DFT results

With G0W0 with the Bethe-Salpeter equation (from r2SCAN), we obtain for pyroxene CaZnGe2O6 (remark: estimated for the indirect exciton, with the direct one at 5.11 eV) a theoretical optical gap by G0W0 and the Bethe-Salpeter equation of 4.93 eV.
Calculations on In2SnO5 (space group Cmcm) with G0W0 with the Bethe-Salpeter equation (from r2SCAN) (remark: estimated for the indirect exciton, with the direct one at 3.31 eV) yield a theoretical optical gap by G0W0 and the Bethe-Salpeter equation of 3.18 eV.